Simulation summary

monoclinic Pb3SeSTe [No. 15] | HSE | V/N: 30.2 Å^3/atom
Cu4Ge2S2Te3Se [P1] | r²SCAN | V/N: 22.9 Å^3/atom